First-principles data

* Cs (caesium) [P63/mmc, #194], DFT-r2SCAN optimised crystal structure: r2SCAN + SOC average carrier speed at the Fermi level 6.27 ×10⁵ m/s
* amorphous In-Ga-Zn oxide (In:Ga:Zn = 1:4:1), O atom (neighbours Ga at 1.82 Å (which has 4 O), Ga at 1.85 Å (3 O), Zn at 1.89 Å (4 O); 2.93 Å from the defect) at an O vacancy (charge +1; the missing O was bonded to 1 In and 2 Ga; nearest metals Ga at 1.7 Å, Ga at 2.2 Å, In at 2.5 Å, Ga at 3.1 Å and Ga at 3.4 Å): LAK on r2SCAN geometries (remark: not checked against measurements; a learned potential made the glass; this form is never the stable one in HSE06) ¹⁷O Fermi contact term -50.6 MHz, principal ¹⁷O HFCC (smallest in magnitude) -38.3 MHz, ¹⁷O hyperfine coupling Ayy (intermediate-magnitude principal value) -38.7 MHz, ¹⁷O hyperfine coupling Azz (largest-magnitude principal value) -74.8 MHz
* amorphous phase of MgSiO3, reaction Si-O + HF → Si-F + H-O of one molecule with one Si-O bond, one representative site: d(Si–O) = 1.7 Å, attacked Si neighbors 4 O, leaving O neighbors 2 Si + 1 Mg, ∠Si–O–X = 110°, 111° from this bond: PBE0-D3(BJ) on r2SCAN+rVV10 geometries (remark: not checked against measurements; a learned potential made the glass; the search is unsure in glasses with a metal) insertion energy of the intact molecule from the gas phase to a site beside the bond in the empty glass 1.37 eV
* bare Cu(111) surface, tetrakis(ethylmethylamido)hafnium adsorbed on a full inhibitor layer of butylphosphonic acid (bound by BuPO3H2 → PC4H10O3* + ½ H2; 5.4 per nm²), less one molecule per cell,, surface cell area 1.48 nm²: r2SCAN+rVV10 (remark: not checked against measurements; the reference layer relaxed to a lower form) molecular adsorption energy (negative if bound) -0.63 eV
* (101)-oriented α-cristobalite SiO2 with a single-silanol surface concentration of 4.9 × 10¹⁴ cm⁻², Hf atom (in C9H16HfN2; bonded to 2 N and 5 C, and to O of the surface) of the adsorbed product of the step O-Hf(C5H5)(NMe2)2* + H → O-Hf(C5H5)(NMe2)(NMeCH2)* + H2 (earlier: HfCp(NMe2)3 binds at O-H and loses NMe2 as HNMe2), adsorbed at a surface density of 0.61 × 10¹⁴ per cm²: HSE06 ΔSCF on r2SCAN+rVV10 geometries (remark: its lab check passed, but had no case like this; its calibration, in a metal, may not carry over; the product may have lower forms; less sure for a transition metal in a compound) Hf 4f7/2 core ionization energy (relative to the vacuum level of the surface with no adsorbate, calibrated using one experimental peak) 21.10 eV
* a-InGaZnO4 obtained at a quenching rate of 270 K ps⁻¹, Zn atom (with a share of the trapped electrons; neighbours O at 1.89 and 1.94 Å; nearest metal Ga at 2.54 Å; 1.62 Å from the defect) at an O vacancy (charge 0; the missing O was bonded to 2 Ga and 1 Zn; nearest metals Zn at 1.6 Å, Ga at 1.8 Å, Ga at 1.8 Å, Zn at 3.2 Å and In at 3.4 Å): r2SCAN (remark: a learned potential made the glass) additional s electron count in the atom's sphere compared with its defect-free value 0.05
* gas-phase dissociative electron attachment e⁻ + P(OH)3 → P(OH)2⁻ (as loosely held pieces) + OH: r2SCAN-D4//ωB97X-D3(BJ) (remark: not checked against measurements; a ground state's spin is unsure) thermodynamic threshold energy at 0 K 3.61 eV
* Re2Al [I4/mmm, #139], Re–Al vacancy pair: PBEsol (remark: the same calculation in r2SCAN missed its lab check on diffusion in compounds) E_f,eff (300 °C, stoichiometric composition) 5.62 eV
* aqueous cleavage of the Si-O bond of Si(OH)3-OSiH3 (a cluster model of SiO2) by water (helped by acetic acid), microsolvated by 3 extra waters, 1 mol/L etchant, associative route: PBE0-D3(BJ)/SMD//B3LYP-D4 (remark: this method missed its lab check) Gibbs free energy of the fourth transition state (Si-O bond cleavage) relative to the separated reactants at 25 °C 76.8 kJ/mol, G(product complex) − G(separated reactants) at 25 °C 21.4 kJ/mol
* a-TiO2 (4.1 OH/nm²), reaction O-H* + Hf(NMe2)4 → O-Hf(NMe2)3* + HNMe2 (Hf(NMe2)4 = tetrakis(dimethylamido)hafnium) at a full inhibitor layer of butylphosphonic acid (bound by BuPO3H2 + OH* → PC4H10O3* + H2O; 3.4 per nm²), less one molecule per cell,, at a gas pressure of 10 Pa, in a 1.46 nm² simulation cell: transition-state theory on rev-vdW-DF2//r2SCAN+rVV10 (remark: not checked against measurements; an unconfirmed saddle; one patch of a glass that a learned potential made; the reference layer relaxed to a lower form; the separated products may be too high; with estimated vibrations) log10(r_net / s⁻¹) per site at 150 °C, competing reactions neglected -14.2, log10(r_net / s⁻¹) per site at 250 °C, competing reactions neglected -11.8, log10(r_net / s⁻¹) per site at 350 °C, competing reactions neglected -10.4
* *NH3 + *I → *NH2 + *HI on the mixed Hf/N-terminated HfN(100) surface: harmonic transition-state theory on optB88-vdW//rev-vdW-DF2 (remark: the same calculation in rev-vdW-DF2 missed its lab check on barriers; the program warned about an electronic state; a lower path, on which other bonds change too, may exist; freeing the products takes more than this barrier; a lower minimum lies just before the saddle; probably too high; only an estimate, as no saddle converged; a reactant or product has no intact minimum) log10 of the forward reaction rate per site in s⁻¹ at unit coverages and 200 °C -6.7, log10 of the forward reaction rate per site in s⁻¹ at unit coverages and 300 °C -3.2, log10 of the forward reaction rate per site in s⁻¹ at unit coverages and 400 °C -0.8
* ferroelectric Pca2_1 Hf0.5Zr0.5O2(001) film sandwiched between W(110) electrodes under short-circuit conditions, 8 cation planes thick, ordered alloy, bcc W strained to fit the film, abrupt single-domain model, polarization counted from cubic fluorite, with 1/2 O added for each outermost cation at its top interface, at the bottom electrode: TASK on r2SCAN+rVV10 geometries (remark: the same calculation in r2SCAN+rVV10 missed its lab check; includes any change in the interface's bonding) ΔΦB for electrons (P away from electrode − P toward electrode) -0.42 eV
* amorphous HfO2 with 6.7 OH per nm², reaction aniline → aniline* (which only swaps a proton with the surface), 1.19 nm² cell, gas at 10 Pa: transition-state theory on rev-vdW-DF2//r2SCAN+rVV10 (remark: this method missed its lab check on sticking probabilities; one patch of a glass that a learned potential made; other bonds change too; the saddle may be that of another motion; the step only swaps a proton, and leaves the molecule whole; with estimated vibrations) decadic logarithm of the reverse reaction rate constant, k in s⁻¹, at 250 °C 2.0
* non-crystalline In-Zn oxide of metal composition In:Zn = 5:1, O atom (bonded to 3 In and 1 Zn; 3.89 Å from the defect) at an O vacancy holding one H (charge +1; as H on metal; the missing O was bonded to 4 In; nearest metals In at 2.2 Å, In at 2.3 Å, In at 2.5 Å, In at 2.7 Å and Zn at 2.9 Å): HSE06 on r2SCAN geometries (remark: such values missed their lab check; a learned potential made the glass) ¹⁷O QCC (C_Q) 1.98 MHz
* Mo_1 on Ta(110): r2SCAN+rVV10 (remark: this method missed its lab check on metal adatoms) energy of adsorption from the free atom (negative for stable adsorption) -4.874 eV
* bare Ru(0001) versus amorphous Al2O3 with 7.2 F per nm², initial uptake of tricarbonyl(trimethylenemethane)ruthenium with no inhibitor, at 10 Pa precursor: transition-state theory on rev-vdW-DF2//r2SCAN+rVV10 (no better than guessing on published processes) (remark: this method missed its lab check on sticking probabilities; first steps on ideal surfaces, not a film's selectivity; one patch of a glass that a learned potential made; the slab has a lower form; this approach missed its lab check on selectivity; uptake on Ru(0001) may be too high) log10 of the uptake rate on Ru(0001) over that on fluorinated Al2O3 (150 °C) 14.1, log10 of the uptake rate on Ru(0001) over that on fluorinated Al2O3 (250 °C) 12.4, log10 of the uptake rate on Ru(0001) over that on fluorinated Al2O3 (350 °C) 11.1
* dissociative electron capture by gaseous ReCl4 to give ReCl3⁻ and atomic chlorine: B2GP-PLYP-D3(BJ)//ωB97X-D3(BJ) (remark: not checked against measurements; a ground state's spin is unsure) thermodynamic threshold energy at 0 K 0.95 eV
* the (11-21)[1-100] symmetric tilt grain boundary in hcp Re: r2SCAN nearest-neighbour Re–Re spacing (minimum) 2.56 Å
* the reaction SiClF2* → SiClF* + F* on Si/Ti-terminated C54-TiSi2(131) (axes a < b < c): rev-vdW-DF2 (remark: this method missed its lab check) activation energy from the adsorbed reactant 0.46 eV
* bare m-ZrO2(-111) surface, ordered monolayer of the phosphonic acid C2H7O3P (R-PO(OH)2 → RPO3H* + H*, R = ethyl, H* on a surface anion): BEEF-vdW on rev-vdW-DF2 geometries (remark: not checked against measurements; a small difference, which magnifies errors; at one density or more, a proton has passed between the heads, so the equation gives their average form; at one density or more, protons moved, so the layer isn't quite the equation's product) ΔE_rxn per additional molecule for a coverage change from 2.25 to 4.51 nm⁻² (exothermic if negative) -1.4 eV
* atomic Si overlayer on CoSi2(111), Si-terminated surface, supercell area of 1.12 nm²: rev-vdW-DF2 (remark: not checked against measurements; lies above a mixture of thinner and denser layers in rev-vdW-DF2) mean formation energy per adsorbate at 2.7 per nm², against SiH4(g) and H2(g) -0.21 eV, mean formation energy per adsorbate at 5.4 per nm², against SiH4(g) and H2(g) -0.11 eV, mean formation energy per adsorbate at 8.1 per nm², against SiH4(g) and H2(g) -0.18 eV, mean formation energy per adsorbate at 10.8 per nm², against SiH4(g) and H2(g) -0.22 eV, mean formation energy per adsorbate at 13.5 per nm², against SiH4(g) and H2(g) -0.27 eV
* gaseous GaMe(OEt), name: ethoxo(methyl)gallium: ωB97M-V without VV10//ωB97X-D3(BJ) (remark: not checked against measurements) isotropic static electronic polarizability 12.1 Å³
* the aqueous oxidation of the Ge-Si bond of Ge(OSiH3)(SiH3)2-SiH3 (a cluster model of SiGe under its native oxide) by H2O2, 3 further explicit waters, etchant at 1 mol/L, multistep oxidation: PBE0-D3(BJ)/SMD//B3LYP-D4 (remark: this method missed its lab check; the change with temperature is unreliable; ωB97M-V's barriers for Ge and SiGe are far above those from measured etch rates) log10 of the pseudo-first-order Eyring rate constant per bond in s⁻¹ at 80 °C and 1 mol/L etchant -3.4
* diamond (carbon), B at an interstitial site, 1 × 10²⁰ cm⁻³ neutral defects, each with 1 unpaired spin: PBEsol (partly with r2SCAN force constants) + T-matrix and Boltzmann transport (remark: the same calculation in r2SCAN missed its lab check; leaves out scattering by the defect's spin or reorientation; from a small supercell, whose images affect the defect strongly) κ_lat(200 K) 1220 W/mK, κ_lat(400 K) 510 W/mK, κ_lat(600 K) 420 W/mK
* WC [P-6m2], Mn on C's site: r2SCAN Mn Bader charge -0.25 e, atomic magnetic moment of manganese 0.0 μ_B, trace of the relaxation volume tensor 9.3 Å³, minimum Mn-C distance 2.10 Å, minimum Mn-W distance 2.23 Å
* one CO molecule on free-standing monolayer h-BN with a triangular nine-atom hole (six B and three N) whose 9 rim atoms each carry one H: rev-vdW-DF2 on r2SCAN+rVV10 geometries (remark: r2SCAN+rVV10 missed its lab check on the few such cases measured) adsorption energy (in its physisorption well on the way in, negative if bound) -0.177 eV, E_ads at the in-pore minimum (free-gas reference, negative if exothermic) -0.179 eV, adsorption energy (in its physisorption well on the way out, negative if bound) -0.119 eV
* B3-type Al0.75Sc0.25N with Ga at 8.33% cation-site occupancy, zero external stress, random alloy modelled by one Al32Sc12Ga4N48 SQS: HSE06 on r2SCAN+rVV10 geometries (remark: this method missed its lab check) theoretical Eg (counting any defect levels) 4.19 eV
* amorphous In-Ga-Zn-O (In:Ga:Zn = 2:1:2), O atom (bonded to 1 In and 3 Zn; 2.78 Å from the defect) at interstitial H (charge -1; as H on metal; nearest metals Zn at 1.7 Å, Zn at 1.7 Å, In at 2.7 Å, In at 3.2 Å and Zn at 3.4 Å): LAK on r2SCAN geometries (remark: such values missed their lab check; a learned potential made the glass; usually not the lowest form at this charge; the sign means little, as η is near 1) ¹⁷O QCC (C_Q) 2.30 MHz
* amorphous In-Ga-Zn-O (In:Ga:Zn = 3:1:1), O atom (neighbours Zn at 1.96 Å (which has 4 O), Zn at 2.01 Å (4 O), Zn at 2.03 Å (4 O), Zn at 2.05 Å (4 O)), pristine, quenched model 4, 1 eV broadening, energies calibrated against the measured ZnO peak: r2SCAN with a full core hole (remark: not checked against measurements; a learned potential made the glass) O K-edge XANES peak height (absolute cross section, peak 1 of 2) 1.55 Mb, maximum cross-section σ_max of O K-edge absorption peak 2 of 2 0.43 Mb
* gas-phase reaction Ru(C2H5)Cp(CO)2 + SiH(OSiH3)3 → Ru(Si(OSiH3)3)Cp(CO)2 + C2H6, second reactant: a molecular model of a hydride; surface modeled: silica: ωB97X-D3(BJ) r(Ru–C) of the reacting bond in the first reactant 2.13 Å, Mayer bond order of the reacting Ru-C bond in the first reactant 0.91, atomic charge of Ru in the first reactant from Hirshfeld population analysis 0.33 e, separation between the H and Si atoms of the second reactant's reacting bond 1.47 Å, MBO(H–Si) for the reacting bond in the second reactant 0.97
* amorphous Si2N2O with 1.7 NH2, 3.4 OH and 3.4 NH per nm², reaction N-H* + GeH4 → N-GeH3* + H2, 1.18 nm² cell: r2SCAN+rVV10 (remark: this method missed its lab check on barriers; its edge-sharing tetrahedra may be unusually reactive; one patch of a glass that a learned potential made; the slab has a lower form) ETS − EIS, with the adsorbed state as initial state (IS) 1.85 eV, apparent activation energy relative to the separated reactants 1.56 eV
* a-Al2O3 (7.2 OH/nm²), O atom (bonded to S) of intact adsorbed MeSO3H, adsorbed at a surface density of 0.90 × 10¹⁴ per cm²: r2SCAN on r2SCAN+rVV10 geometries (remark: one small patch, and a learned potential made the glass; the surface is metastable, as it has a lower form; at best metastable, as a reacted form is lower) net Bader charge of the oxygen atom in the ground state -1.31 e, final-state Bader charge of O, including the core-hole charge -0.72 e, increase in the adsorbate's Bader electron population with the core hole (an overestimate of the charge transfer) 0.10